DFT results

VIrCuGa, (110)-cut slab, about 10 Å thick, with Mn for the outermost Cu; DFT (PBEsol) (remark: doubtful); mean density of states in a window of roughly ±0.2 eV centred on E$_{F}$: 0.664 states/eV per atom; DOS spin polarization near E$_{F}$: 1.60 %; maximum atom-resolved spin moment: 2.661 μB
RhAl$_{5}$ (No. 140), V$_{\mathrm{Al}}^{×}$ center (9-fold site), 48-atom cell, Al-rich; DFT-LDA (remark: doubtful: it includes the strain energy of another functional's geometry); E$_{form}$: 1.55 eV
In$_{8}$Al$_{2}$As$_{8}$BiSb (No. 6); r2SCAN meta-GGA; formation enthalpy: -0.35 eV/atom
MoMnFeAl (No. 216); PBEsol+SOC; mean density of states in a window of roughly ±0.2 eV centred on E$_{F}$: 0.422 states/eV per atom
Hf4NbMoC4N2 (C2); r2SCAN meta-GGA; mean density of states in a window of roughly ±0.4 eV centred on E$_{F}$: 0.329 states/eV per atom; excess enthalpy over a mechanical mixture of Amm2 Hf$_{4}$NbMoN$_{6}$ and Amm2 Hf$_{4}$NbMoC$_{6}$: -4.164 meV per atom
Cs$_{2}$Na$_{2}$MgCd$_{3}$Sb$_{4}$ (No. 8); r2SCAN meta-GGA; crystallographic density D$_{x}$: 4.871 g/cc; average nearest-neighbor distance: 3.074 Å; unit-cell parameter a: 20.98 Å; lattice constant b: 4.858 Å; lattice parameter c: 8.452 Å; β (conventional cell): 113.3 deg
ZrTi$_{2}$VN$_{4}$ (No. 22), v$_{\mathrm{N}}^{×}$ center (next to 3 Ti, 1 V and 2 Zr), 32-atom cell; r²SCAN+rVV10; mean density of states in a window of roughly ±0.4 eV centred on E$_{F}$: 0.376 states/eV per atom; DOS spin polarization near E$_{F}$: -3.78 %; net spin magnetic moment per cell: 1.496 μB; maximum atom-resolved spin moment: 1.812 μB
MoAl (No. 227); r2SCAN meta-GGA; unit-cell parameter a: 6.199 Å
Au$_{3}$Cu$_{2}$Zn$_{3}$(10-10) surface (No. 189), 18.1 Å film; HSE06 hybrid DFT (remark: doubtful: it includes the strain energy of another functional's geometry); specific surface energy: 0.96 J m⁻²
BaOsBiO6 (P312), neutral O vacancy, 27-atom cell, from the pure elements; r2SCAN meta-GGA; E$_{form}$: 1.34 eV
As2SSe2 (P-1), Pb substituting for As (next to 3 Se), 1 in 12; rev-vdW-DF2 (remark: doubtful: it includes the strain energy of another functional's geometry); energy of substitution: -0.27 eV
In$_{3}$Ga$_{3}$SeTe$_{5}$ (No. 8), isolated sheet, 1 layer; PBEsol+D3(BJ) (remark: doubtful); VBM depth below vacuum: 5.14 eV